compound; symmetry; case; theory; remark; VBM depth below vacuum [eV]
Hg3O2Cl2(001); P21/c; film 9.6 angstroms in thickness; HSE06@PBE; doubtful: the cells may differ in a second way, such as a distortion that only some of them made, so their differences needn't come from the stated change; 8.24
In4GaAs4Sb(11-20); R3m; film 4.3 angstroms in thickness; LAK; -; 5.21
Ge5Si(010); Imm2; H-passivated thin film, t = 18.2 Å; WC; -; 4.25
antifluorite lithium telluride(111); Fm-3m; film 3.7 angstroms in thickness; PBE+D3(BJ)+SOC; -; 4.41
cristobalite-type AlPO4; I-4; (100) surface, 5.1 Å film; PBE0@PBE; -; 10.18
BiSb3S3Te3; -; Se substituting for Te (site 1 of 3) in a sheet, 1 in 6; PBEsol+D3; doubtful; 5.07
zircon-type hafnium silicate(110); -; film 9.3 angstroms in thickness; DFT (PBEsol); -; 7.91
K3Na2Cl5(010); Immm; film 9.1 angstroms in thickness; DFT-LDA; -; 6.52